Formula & Functional & Remark & Thermodynamic energy threshold E_thr at 0 K [eV] \\
\hline
the gas-phase dissociative ionization e⁻ + Ge(vinyl) → Ge⁺ + C2H3 + 2 e⁻ & r²SCAN-D4//ωB97X-D3(BJ) & not checked against measurements & 10.89 \\